Calculated properties

compound & space group & case & theory & calculated smallest direct gap [eV] \\
\hline
triclinic CaO$_{10}$SrTi$_4$ & P1, triclinic & -3% equibiaxial strain in (100) & HSE12 & 5.155 \\
trigonal CrS$_4$Se$_2$W$_2$ & P3m1, trigonal & - & HSE06 & 1.250 \\
triclinic CsSe$_3$ & P$\bar{1}$, triclinic & lattice fixed to that of CsS$_3$ & EV93 & 0.785 \\
monoclinic O$_9$Si$_4$Sn & C2, monoclinic & pressure: 4.5 GPa & evGW0@r2SCAN & 5.553 \\
monoclinic AgH$_4$C$_2$N$_3$Te$_2$ & P2$_1$/c, monoclinic & - & revPBE0 & 4.032 \\
rhombohedral Hg$_2$MgS$_4$Zn & R3m, rhombohedral & - & PBEsol & 0.533 \\
monoclinic CrMg$_3$N$_4$ & C2/m, monoclinic & - & HSEsol & 2.514 \\
monoclinic AlGaTe$_2$ & Cm, monoclinic & - & mBJ & 1.836 \\